DFT results

Measurements on BaO (rocksalt, Fm-3m) find a band gap of 4.0 eV. Calculations on BaO (P6222) with an optimally tuned hybrid with spin-orbit coupling yield a theoretical bandgap of 4.3 eV.